Calculated properties

MoCoNi<sub>2</sub>Si<sub>5</sub> [Imm2], under biaxial strain of +2% in the (100) plane | DFT-r2SCAN | longest distance from Co to its first shell of neighbours 2.423 Å | strain normal to the (100) plane -1.456 %
CoNiAl<sub>2</sub> [Pmma], under biaxial strain of -1% in the (010) plane | DFT-r2SCAN | longest distance from Co to its first shell of neighbours 2.454 Å | strain normal to the (010) plane 1.189 %
CoNiSi [Pnma] | DFT-r2SCAN | longest distance from Co to its first shell of neighbours 2.639 Å
Co2NiCu2 [C2/m], -2% uniaxial strain along [010] | DFT-PBEsol | longest distance from Co to its first shell of neighbours 2.541 Å | mean transverse strain 0.593 %
ZrIrCo [Imma], under biaxial strain of -0.5% in the (010) plane | DFT-r2SCAN | longest distance from Co to its first shell of neighbours 2.509 Å | strain normal to the (010) plane 0.362 %
MnCoB2 [Pmc21] | DFT-PBEsol | longest distance from Co to its first shell of neighbours 2.138 Å
RuCoNiCu2Al5 [Amm2] | DFT-PBEsol | longest distance from Co to its first shell of neighbours 2.984 Å
VIrRhCo [Pmmm] | DFT-r2SCAN | longest distance from Co to its first shell of neighbours 2.650 Å
IrCo<sub>3</sub> [Imm2], under biaxial strain of +1.6% in the (001) plane | DFT-PBEsol | longest distance from Co to its first shell of neighbours 2.614 Å | strain normal to the (001) plane -1.118 %
Y<sub>4</sub>Co<sub>2</sub>InGa<sub>3</sub> [Cm], under uniaxial strain of +1.5% in the [010] direction | DFT-r2SCAN | longest distance from Co to its first shell of neighbours 3.125 Å
Mn<sub>3</sub>Fe<sub>2</sub>Co<sub>2</sub> [Fmmm], under uniaxial strain of +2.4% in the [001] direction | DFT-r2SCAN | longest distance from Co to its first shell of neighbours 2.941 Å | mean transverse strain -0.561 %
FeCoB<sub>2</sub> [Amm2], under biaxial strain of +1% in the (100) plane | DFT-PBEsol | longest distance from Co to its first shell of neighbours 2.123 Å | strain normal to the (100) plane -1.103 %
Co<sub>6</sub>Sn<sub>5</sub>Al [Cmmm], under biaxial strain of +3.6% in the (010) plane | DFT-r2SCAN | longest distance from Co to its first shell of neighbours 3.333 Å | strain normal to the (010) plane -3.971 %
CoPdNi<sub>3</sub> [Imm2] | DFT-PBEsol | longest distance from Co to its first shell of neighbours 2.761 Å
RuCoNi<sub>2</sub> [Imm2] | DFT-PBEsol | longest distance from Co to its first shell of neighbours 2.545 Å
CoFe [C2/m], under biaxial strain of -1.5% in the (001) plane | DFT-PBEsol | longest distance from Co to its first shell of neighbours 2.430 Å | strain normal to the (001) plane 1.290 %
MnCoNi<sub>14</sub> [Amm2], under uniaxial strain of -2.4% in the [010] direction | DFT-r2SCAN | longest distance from Co to its first shell of neighbours 2.493 Å | mean transverse strain 0.650 %
Zr<sub>2</sub>Co<sub>2</sub>Ni [Immm], under biaxial strain of +1.6% in the (001) plane | DFT-r2SCAN (remark: doubtful) | longest distance from Co to its first shell of neighbours 2.851 Å
CoNi<sub>5</sub> [P2/m], under biaxial strain of +1% in the (100) plane | DFT-PBEsol | longest distance from Co to its first shell of neighbours 2.465 Å | strain normal to the (100) plane -0.733 %
La<sub>4</sub>CoAg<sub>2</sub> [C2/m], pressurized to 4 GPa | DFT-PBEsol | longest distance from Co to its first shell of neighbours 2.521 Å | change in volume -10.59 %
LuCoGaO<sub>4</sub> [Cm], pressurized to 12 GPa | DFT-r2SCAN | longest distance from Co to its first shell of neighbours 2.274 Å | change in volume -5.874 %
FeCo<sub>2</sub>B [Pnma], under biaxial strain of -1% in the (100) plane | DFT-PBEsol | longest distance from Co to its first shell of neighbours 2.034 Å | strain normal to the (100) plane 1.481 %
Sc<sub>5</sub>Co [C2/m], under biaxial strain of +0.5% in the (001) plane | DFT-r2SCAN | longest distance from Co to its first shell of neighbours 2.809 Å | strain normal to the (001) plane -0.411 %
Co3NiIn12 [Amm2], at 6 GPa | DFT-r2SCAN | longest distance from Co to its first shell of neighbours 2.834 Å | change in volume -6.359 %